{"formula": "Cs2PbCl6(100) grown on Ca4Sb2O(001)", "xc": "r²SCAN+rVV10 with HSE06 band edges", "valence-band edge of Cs2PbCl6 above that of Ca4Sb2O [eV]": -2.13, "conduction-band edge of Cs2PbCl6 above that of Ca4Sb2O [eV]": -1.07}